First-principles data

## Sr-Pd-Ga compound Sr<sub>2</sub>PdGa<sub>3</sub> (P-6m2, hexagonal), (11-20) surface plane, 6.5 Å film
DFT-PBEsol results
remark: doubtful
N(E) within ~0.2 eV of E<sub>F</sub>: 0.761 states/eV per atom

## Ti5VGa6 (Immm), (001) surface, 5.8 Å film
DFT-r2SCAN results
N(E) within ~0.2 eV of E<sub>F</sub>: 0.995 states/eV per atom

## Zr-Ta-Fe compound Zr<sub>2</sub>TaFe, film, in (110) orientation,, about 9 Å thick
BLYP results
N(E) within ~0.2 eV of E<sub>F</sub>: 0.940 states/eV per atom
spin polarisation of the electronic states near the Fermi level: -2.33 %

## (100) SrAg<sub>2</sub>GeSi surface (I4mm, tetragonal), 6.6 Å film
DFT (LDA) results
N(E) within ~0.2 eV of E<sub>F</sub>: 0.403 states/eV per atom

## Au-Bi compound AuBi, film, in (001) orientation,, about 12 Å thick, with Ag for the outermost Au
HSE12s+SOC results
N(E) within ~0.2 eV of E<sub>F</sub>: 0.378 states/eV per atom

## La-Pd-In compound La<sub>2</sub>Pd<sub>6</sub>In (P-3m1, trigonal), (10-11) surface plane, 15.5 Å film
DFT-PBEsol results
N(E) within ~0.2 eV of E<sub>F</sub>: 0.308 states/eV per atom

## eta-AuSn4 (Ccce), (010) surface, 11.8 Å film
DFT-HSE06 results
remark: doubtful
N(E) within ~0.2 eV of E<sub>F</sub>: 0.423 states/eV per atom

## Rh-Ni-Ga compound Rh<sub>3</sub>NiGa<sub>2</sub> (P-3m1, trigonal)
DFT-PBEsol results
N(E) within ~0.2 eV of E<sub>F</sub>: 0.933 states/eV per atom
spin polarisation of the electronic states near the Fermi level: -22.15 %
Voigt–Reuss–Hill shear modulus: 71.92 GPa
VRH-averaged elastic modulus E: 194.7 GPa
second-order elastic constant C<sub>11</sub>: 358.7 GPa
second-order elastic constant C<sub>12</sub>: 179.3 GPa

## Zr3Ti2TaN6 (C2/m), (010) surface, 9.4 Å film
HISS results
N(E) within ~0.2 eV of E<sub>F</sub>: 0.249 states/eV per atom

## BaSrBiF<sub>2</sub> (barium strontium bismuth fluoride) (I4mm, tetragonal), (100) surface plane, 4.1 Å film
DFT-HSE06 results
remark: doubtful
N(E) within ~0.2 eV of E<sub>F</sub>: 0.241 states/eV per atom

## V-Ni-Zn compound VNi<sub>2</sub>Zn (P4/mmm, tetragonal), (110) surface plane, 9.0 Å film
DFT-HSE06 results
N(E) within ~0.2 eV of E<sub>F</sub>: 0.472 states/eV per atom

## Pt-Cu-Al compound Pt<sub>4</sub>Cu<sub>5</sub>Al (P-1, triclinic), (001) surface plane, 11.5 Å film
DFT-r2SCAN results
N(E) within ~0.2 eV of E<sub>F</sub>: 0.370 states/eV per atom

## (11-20) Hf<sub>2</sub>CSe surface (R3m, rhombohedral), 10.1 Å film
DFT-PBEsol results
N(E) within ~0.2 eV of E<sub>F</sub>: 0.424 states/eV per atom

## La-Pd-Sn compound LaPd<sub>2</sub>Sn<sub>2</sub> (C2/m, monoclinic), (100) surface plane, 8.4 Å film
vdW-DF-C09 results
N(E) within ~0.2 eV of E<sub>F</sub>: 0.771 states/eV per atom

## TaPd8 (I4/mmm)
r2SCAN+SOC results
N(E) within ~0.2 eV of E<sub>F</sub>: 0.689 states/eV per atom

## Ru-Cu-Al compound Ru<sub>2</sub>CuAl<sub>3</sub> (Cmmm, orthorhombic), (010) surface plane, 12.5 Å film
DFT-HSE06 results
N(E) within ~0.2 eV of E<sub>F</sub>: 0.272 states/eV per atom